First-principles data

| formula | case | theory | remark | energy of the transition state less that on the clean surface, both relative to the gas [eV] |
|---|---|---|---|---|
| step N$_2$H$_4$* + Cl* → NH$_2$NH* + HCl* on Mo(110) with a preadsorbed Cl coverage of 5.3 nm⁻² | surface cell area 1.12 nm² | RPBE//rev-vdW-DF2 | the layer rearranges into a higher form than its reference, and a lower one may exist; the clean surface's value is doubtful | 0.18 |
| reaction Ru(EtCp)2* → Ru(EtCp)* + (EtCp)* on Ru(0001) precovered with 10.1 H per nm² | surface cell area 1.59 nm² | RPBE//rev-vdW-DF2 | the search may have missed a lower arrangement of the layer; the clean surface's value is doubtful; DFT didn't follow the whole path | 0.03 |